Calculated properties

NbV2Mo3Si2 (C2, monoclinic)
functional: LDA
remark: doubtful: it includes the strain energy of another functional's geometry
energy of mixing from V3Mo3Si2 and Nb3Mo3Si2 in the R32 structure: 29.20 meV/atom